Calculated properties

At the DFT-HSE06 level, Pb_Al (8-fold site) in Al₃Ni₄Hf [R-3m, no. 166] (site fraction 1/12) (remark: doubtful: it includes the strain energy of another functional's geometry) shows a substitution energy of 2.42 eV.
At the DFT-HSE06 level, CsRbBr2F2 [I4mm] shows an average volume per atom of 29.9 Å³ per atom.
According to DFT-r2SCAN, PbLiRbCl₆ (11-20) [P312, no. 149] (9.9 Å thin film) has a surface energy γ of 0.23 J m⁻².
At the DFT-HSE06 level, GaIn₃P₃Sb [Amm2, no. 38] shows a formation energy from the elements of -0.30 eV/atom.
At the DFT-r2SCAN level, the (100) surface of Cs2SnCl2I2 [I4/mmm] (5.5 Å film) shows a surface energy γ of 0.12 J m⁻².
According to DFT-r2SCAN, FeSrO₆I (11-20) [P312, no. 149] (10.4 Å thin film) (remark: not the ground state; doubtful: two programs disagree under PBEsol) has a maximum atom-resolved spin moment of 3.033 μ_B.
At the MGGAC level, Al₈Au (0 0 1) [I4/mmm, no. 139] (6.0 Å thin film) (remark: doubtful) shows a near-Fermi-level density of states (DOS, window half-width ≈ 0.2 eV) of 0.363 states/eV per atom.
According to DFT-r2SCAN, a (001) film of SrNi2Ga2 (about 9 Å thick (on the ordered crystal's own axes), with Au for the outermost Ni) has a near-Fermi-level density of states (DOS, window half-width ≈ 0.2 eV) of 0.526 states/eV per atom.
At the DFT-PBEsol level, Cl_O in Y₄O [Pm-3m, no. 221] (site fraction 1/8) shows a substitution energy of 2.60 eV.
According to DFT-HSE06, Al₄CrHf (0 0 1) [Pmma, no. 51] (6.6 Å thin film) has a calculated bandgap energy of 0.00 eV.
At the DFT-r2SCAN level, Mg_In (next to 4 Sb) in AlInPSb [R3m, no. 160] (site fraction 1/8) (remark: doubtful: the moment doesn't fit the electron count, so bands are partly filled on this k-mesh) shows a net spin magnetic moment per cell of 0.543 μ_B and a maximum atom-resolved spin moment of 0.043 μ_B.
At the DFT-r2SCAN level, Al₃Fe₈ [R-3m, no. 166] (remark: doubtful: it includes the strain energy of another functional's geometry) shows a formation energy from the elements of -0.17 eV/atom.